Calculated properties

* TiN(001)/m-HfO₂(010)/TiN(001) stack with 3.7 extra O atoms per nm², added O atom (bonded to 6 Ti at 2.17 to 2.22 Å; 4.2 Å into the electrode from the electrode's outer plane) at O on N's site (4.2 Å into the electrode from the electrode's outer plane) in a stack: PBEsol ΔSCF on r2SCAN geometries (remark: atoms' shifts narrowly missed their lab check; one small model of the interface; the shift's zero is unsure by a few tenths of an eV; includes this model's interface dipole) O 1s binding energy shift referenced to the average in defect-free monoclinic HfO₂(010) at 3–5.5 Å from the metal 0.50 eV, O 1s initial-state BE shift relative to the average for atoms between 3 and 5.5 Å from the metal in pristine monoclinic HfO₂(010) 1.50 eV, O 1s final-state shift relative to the mean line of defect-free monoclinic HfO₂(010) between 3 and 5.5 Å from the metal -1.00 eV
* amorphous InGaZnO₄ with a low mass density of 5.24 g cm⁻³, O atom (neighbours Zn at 1.84 Å (which has 4 O), In at 2.09 Å (5 O), In at 2.14 Å (5 O); 2.79 Å from the defect) at an O vacancy (charge +2; the missing O was bonded to 1 Ga and 3 Zn; nearest metals Zn at 1.8 Å, Ga at 2.0 Å, Zn at 2.8 Å, Zn at 2.8 Å and In at 3.5 Å): r2SCAN ΔSCF (remark: not checked against measurements; a learned potential made the glass; includes a lasting rearrangement of the glass; without the cell's charged background, about 0.2 eV higher per unit of positive charge) O 1s core-level binding energy shift relative to the O average in the defect-free film -0.30 eV